Calculated properties

[derived from AFQMC on cohesion (with the RPA's size correction)] CuCd2GaTe4 (I-42m): cohesive energy gain due to electron correlation = 1.33 eV/atom
[derived from AFQMC on cohesion (with the RPA's size correction)] K2NiF4-type Ba2SnO4: cohesive energy gain due to electron correlation = 2.11 eV/atom
[derived from AFQMC on cohesion (with the RPA's size correction)] ZnAl2O4 spinel (Fd-3m): cohesive energy gain due to electron correlation = 1.79 eV/atom
[derived from AFQMC on cohesion (with the RPA's size correction)] InGaAsP (R3m): cohesive energy gain due to electron correlation = 1.65 eV/atom
[derived from AFQMC on cohesion (with the RPA's size correction)] Cd2OTe (I-42d): cohesive energy gain due to electron correlation = 1.37 eV/atom
[derived from AFQMC on cohesion (with the RPA's size correction)] Li2Cd2O3 (R-3m): cohesive energy gain due to electron correlation = 1.57 eV/atom
[derived from AFQMC on cohesion (with the RPA's size correction)] CuZn2GaTe4 (I-42m): cohesive energy gain due to electron correlation = 1.38 eV/atom
[derived from AFQMC on cohesion (with the RPA's size correction)] BaSnO3 (R-3): cohesive energy gain due to electron correlation = 2.16 eV/atom